{"formula": "MgY2Ga2 (100) surface", "sg": "No. 127", "case": "14.6 Å thick film", "xc": "r²SCAN", "surface energy γ [J/m2]": 1.42}
{"formula": "NaAgC2", "sg": "P4/mmm", "case": "(110) surface, 13.1 Å film", "xc": "PBEsol+D3(BJ)", "ionisation energy [eV]": 5.40}
{"formula": "Ca3YZr2N6 (010) surface", "sg": "No. 12", "case": "5.0 Å thick film", "xc": "HISS", "density of states N(E) averaged over approximately EF ± 0.2 eV [states/eV per atom]": 0.288}
{"formula": "CaY2Te3", "sg": "P-3m1", "case": "(11-20) surface, 10.9 Å film", "xc": "r²SCAN", "surface energy γ [J/m2]": 0.75}
{"formula": "RuIr6Ga", "sg": "No. 123", "case": "gallium-site zinc, sublattice concentration 1/4", "xc": "r²SCAN", "a-axis length [Å]": 3.831, "unit-cell parameter c [Å]": 7.683, "average of the 12 shortest interatomic distances from the doping site [Å]": 2.733, "ΔV/V (per-atom volumes) [%]": -0.106}
{"formula": "ScAsSe", "sg": "No. 62", "xc": "r²SCAN+D3(BJ)-ATM", "mean atomic volume [Å³/atom]": 19.5}
{"formula": "Cs2SeCl6 (110) surface", "sg": "No. 225", "case": "14.5 Å thick film", "xc": "optB88-vdW", "ionisation energy [eV]": 6.66}
{"formula": "Hf4Nb3WC6", "sg": "P1", "xc": "r²SCAN", "mean atomic volume [Å³/atom]": 13.2}
{"formula": "MgPd6Ga8", "case": "(10-11)-oriented film, around 12 Å in thickness, indices relative to the ordered structure's axes, outermost Ga exchanged for In", "xc": "HSEsol", "work function φ [eV]": 4.36}
{"formula": "Sc3ZnAl3Ge2", "sg": "No. 157", "case": "germanium-site tin, sublattice concentration 1/6", "xc": "PBEsol", "density of states N(E) averaged over approximately EF ± 0.4 eV [states/eV per atom]": 0.473}
{"formula": "Cs2NiCl5", "sg": "No. 107", "case": "neutral cesium vacancy defect, vs. pure elements, 32 atoms/cell", "xc": "SevenNet-l3i5 (machine-learned potential)", "defect formation energy [eV]": 4.85}
{"formula": "Hf2NiAs", "sg": "No. 11", "xc": "r²SCAN", "mean atomic volume [Å³/atom]": 17.0}
{"formula": "TiNbAl2", "sg": "P4/mmm", "case": "neutral Ti-on-Al antisite, 32-atom cell, from the pure elements", "xc": "HSE06", "remark": "doubtful: it includes the strain energy of another functional's geometry", "defect formation energy [eV]": 0.92}
{"formula": "Pt8Ga", "sg": "No. 139", "xc": "r²SCAN+SOC", "density of states N(E) averaged over approximately EF ± 0.2 eV [states/eV per atom]": 0.936}
{"formula": "ordered Hg0.25Zn0.5Cd0.25S", "sg": "No. 6", "xc": "Stillinger-Weber (force field)", "K0 [GPa]": 83}
{"formula": "Au4Al", "sg": "P213", "case": "(001) surface, 13.8 Å film", "xc": "HSE06", "computed band-gap energy [eV]": 0.00, "measured": "bulk Au4Al (P213): band gap = 0 eV (a metal, no gap)"}
{"formula": "Hf2Mn3Fe", "case": "(10-10)-oriented film, around 12 Å in thickness, indices relative to the ordered structure's axes, outermost Mn exchanged for Co", "xc": "r²SCAN", "remark": "doubtful", "computed band-gap energy [eV]": 0.00}
{"formula": "Fe5Pt4Pd (110) surface", "sg": "No. 10", "case": "4.6 Å thick film", "xc": "r²SCAN", "density of states N(E) averaged over approximately EF ± 0.2 eV [states/eV per atom]": 0.579, "spin polarisation of the electronic states near the Fermi level [%]": -52.59, "maximum site-projected spin moment [μB]": 3.390}
{"formula": "Ca2AgGa6Sn", "sg": "P-4m2", "case": "neutral Ag-on-Ca antisite, 30-atom cell", "xc": "r²SCAN", "density of states N(E) averaged over approximately EF ± 0.4 eV [states/eV per atom]": 0.235}
{"formula": "CuAlSe2", "sg": "No. 84", "xc": "PBEsol", "formation energy from the elements [eV/atom]": -0.47}
{"formula": "LiAgC2 (11-20) surface", "sg": "No. 187", "case": "3.8 Å thick film", "xc": "optB88-vdW", "remark": "doubtful: it includes the strain energy of another functional's geometry", "surface energy γ [J/m2]": 0.40}
{"formula": "Mg2Y3 (101) surface", "sg": "No. 123", "case": "10.9 Å thick film", "xc": "BEEF-vdW", "work function φ [eV]": 3.35}
{"formula": "MgY2", "sg": "P4/mmm", "case": "Ca substituting for Y (13-fold site), 1 in 16", "xc": "optB88-vdW", "density of states N(E) averaged over approximately EF ± 0.4 eV [states/eV per atom]": 1.310}
{"formula": "Ca3RhIn3Ge2", "sg": "No. 189", "xc": "WC", "remark": "doubtful: it includes the strain energy of another functional's geometry", "formation energy from the elements [eV/atom]": -0.63}